Calculated properties

With r2SCAN, we obtain for Ce2O9P2 [Cmce, orthorhombic] a distance to the next valence band of 0.00 eV.
Calculations on PdNi2Mo [P4/mmm, tetragonal] with r2SCAN yield a permittivity at 633 nm (ε1) of -4.4 and a permittivity at 633 nm (ε2) of 28.
Calculations on LiCuSbO4 [Imma] with r2SCAN yield a volume of 11.4 Å³/atom.
With r2SCAN, we obtain for Y4N3S [R-3m] a wavelength (dip in reflectance) of 610 nm and a reflectance (dip in reflectance) of 4 %.
With r2SCAN, we obtain for Ba2SrNbO6 [C2/m] a plasma frequency of 0.93 eV, a rms Fermi velocity of 0.92 ×10⁵ m/s, a resistivity times mean free path of 57.3 ×10⁻¹⁶ Ω m², a lowest plasma frequency of 0.86 eV, a highest plasma frequency of 1.03 eV and a resistivity times mean free path along best axis of 48.9 ×10⁻¹⁶ Ω m².
With r²SCAN+U, we obtain for calcium manganese oxide [Imma, orthorhombic] an electrons per atom (filled shells, Mn 3d) of 4.8, a band centre from the valence band top (filled shells, Mn 3d) of -4.08 eV, an electrons per atom (filled shells, O 2p) of 5.1 and a band centre from the valence band top (filled shells, O 2p) of -2.43 eV.
Calculations on Rb3Cl2F [Immm] with r²SCAN+rVV10 yield a mean electron effective mass of 0.46 m_e.
Calculations on Cu3RhHf8 [P4/mmm, tetragonal] with r2SCAN yield a plasma frequency of 3.31 eV, a rms Fermi velocity of 4.21 ×10⁵ m/s, a resistivity times mean free path of 19.8 ×10⁻¹⁶ Ω m², a lowest plasma frequency of 1.80 eV, a highest plasma frequency of 3.85 eV and a resistivity times mean free path along best axis of 14.6 ×10⁻¹⁶ Ω m².
Calculations on Sn2Hf2Y2N [I4/mmm, tetragonal] with r2SCAN yield a unscreened plasma energy of free electrons of 2.81 eV, a least unscreened plasma energy over polarisations of 2.62 eV, a lowest plasmon of 14.19 eV, a sunlight absorbed by an opaque piece of 50 %, a daylight through a 10 nm film of 28 % and a width of hyperbolic range of 0.00 eV.
Calculations on Ti6TaIr5 [Immm] with r2SCAN yield a formation energy of -0.83 eV/atom.
Calculations on RbAuH4 [C2/c] with r²SCAN + SOC yield a valence spin splitting of 0.00 meV, a valence spin splitting coefficient α of 0.00 eV Å, a conduction spin splitting of 0.00 meV and a conduction spin splitting coefficient α of 0.00 eV Å.
Calculations on BiGaKH [P3m1, trigonal] with r²SCAN+rVV10 yield a mean Bader basin volume (K) of 21.9 Å³, a mean Bader basin volume (Ga) of 21.2 Å³, a mean Bader basin volume (Bi) of 46.0 Å³ and a mean Bader basin volume (H) of 11.8 Å³.
With r2SCAN, we obtain for IrMnCaSi2 [I-4m2, tetragonal] a calculated band gap with spin-orbit coupling of 0.00 eV.
With r²SCAN+U shifted to the HSE06 gap, we obtain for HfNiTeO6 [P-31c, trigonal] a refractive index at long wavelengths of 1.99, an electronic permittivity of 3.97, a refractive index at 589 nm of 2.03, a birefringence at long wavelengths of 0.118, a birefringence at 589 nm of 0.124 and a Abbe number of 37.
With r2SCAN, we obtain for BiZrMg6 [Amm2, orthorhombic] a mean Bader charge (Mg) of 0.78 e, a mean Bader charge (Zr) of -2.51 e and a mean Bader charge (Bi) of -2.20 e.
With r2SCAN, we obtain for ZrPdAuGa [F-43m] a mean Bader basin volume (Zr) of 13.1 Å³, a mean Bader basin volume (Pd) of 19.3 Å³, a mean Bader basin volume (Au) of 21.9 Å³ and a mean Bader basin volume (Ga) of 14.8 Å³.